With r2SCAN meta-GGA, we obtain for HgRh2S4 [No. 227] (elements: metals) a lowest formation energy of an A_B + B_A antisite defect pair of 2.86 eV.
With r2SCAN meta-GGA, we obtain for bixbyite-type Al2O3 a mean surface energy of the equilibrium morphology of 1.24 J/m^2, a degree of flatness of the equilibrium particle shape of 1, an elongation of the equilibrium crystal habit of 1 and a nanoparticle formation energy (size 5 nm) of -3.171 eV/atom. When Al2O3 (phase not stated) is measured, the mean surface energy is 0.905 J/m² (face).
Calculations on BaB2S [No. 129] with HSE06 hybrid DFT yield a computed min. direct gap of 0.93 eV.
With r2SCAN meta-GGA, we obtain for MgBe4Ga2Si2N8 [No. 13] a magnetic moment per atom of 0.00 μ_B/atom.
Calculations on ScTa24As16S16 [No. 6] with r2SCAN meta-GGA yield a bulk modulus K of 87 GPa.
Calculations on Ba20OTe19(001) surface [No. 2] with r2SCAN meta-GGA yield a non-dissociative H2 adsorption energy with the r2SCAN functional of -0.13 eV.
With r2SCAN meta-GGA, we obtain for CuSi2P3 [No. 9] a mass density of 3.30 g/cm³ and a cohesive energy of the solid of 4.17 eV/atom.
With r2SCAN meta-GGA, we obtain for BaIrAs2 [No. 63] an E_form of -0.84 eV/atom.
Calculations on Ti29S30 [Cm] with DFT (PBEsol) yield a magnetic moment per atom of 0.00 μ_B/atom.
Calculations on Cs2Hg3Te4 [No. 72] with r²SCAN+rVV10 yield a mean surface energy of the equilibrium morphology of 0.26 J/m^2, a degree of flatness of the equilibrium particle shape of 1.11, an elongation of the equilibrium crystal habit of 1.25, a Wulff crystal sphericity of 0.93 and a nanoparticle formation energy (size 5 nm) of -0.549 eV/atom.
With RPA, on RPBE's structures, we obtain for the (100) surface of rock-salt TaC [Fm-3m] (sites: 1) a F adsorption energy (RPA) of -1.38 eV.
Calculations on ZrSi2O6 [P-31m] with r2SCAN meta-GGA yield a mass density of 4.76 g/cm³, an E_hull (compound itself excluded from the hull) of 126 meV atom⁻¹ and a cohesive energy of the solid of 6.73 eV/atom.
Calculations on Ti5Al11 [No. 12] with r2SCAN meta-GGA yield an elastic shear modulus of 79 GPa and a Young modulus of 194 GPa.
Calculations on a hydrogen interstitial (H_i) in Sc16Sb15Te [No. 229] with r²SCAN+rVV10 yield a H–host binding energy for a single guest atom of -0.97 eV, a V(host + one H atom) − V(host) of 2.5 Å3 and a change in total magnetization of the cell upon insertion of one H atom of 0.00 μ_B.
With HSE06+D3, we obtain for ZnAlAsS [No. 160] an atomic volume of 20.7 A^3/atom.
Calculations on the (11-23) surface of Mo2N3 [P63/mcm] with r2SCAN meta-GGA yield a surface energy of 1.80 J/m^2.
With r²SCAN+rVV10, we obtain for the (001) surface of Cu3Sc5In2S10 [P2/m] a surface energy of 0.22 J/m^2.
Calculations on IrIn3 [No. 62] with r2SCAN meta-GGA yield a mass density of 10.66 g/cm³, an E_hull (compound itself excluded from the hull) of -24 meV atom⁻¹, a cohesive energy of the solid of 3.85 eV/atom and a N(E_F) of 0.37 per eV per atom.
With r²SCAN+U, we obtain for MoTeO6 [No. 4] a mass density of 5.49 g/cm³ and an E_hull (compound itself excluded from the hull) of 15 meV atom⁻¹.
With r2SCAN meta-GGA, we obtain for CsPt8Si8 [No. 88] a bulk modulus K of 131 GPa.
Calculations on substitutional antimony on the tellurium site (Sb_Te) in CdTe with r²SCAN+rVV10, against HSE06's band edges yield an E_A − E_V of 0.52 eV, a min(E_T − E_V, E_C − E_T) for the deepest defect level of 0.52 eV, a photon energy at the acceptor emission maximum of 0.87 eV and a classical capture barrier of 1.02 eV.
With r2SCAN meta-GGA, we obtain for Ca3TeO6 [No. 146] an atomic volume of 13.3 A^3/atom.
With r2SCAN meta-GGA, we obtain for the (11-20) surface of YZrRe4 [P63mc] a surface energy of 2.67 J/m^2.
Calculations on TaVC2 [No. 166] with DFT (PBEsol) yield an E_form of -0.57 eV/atom.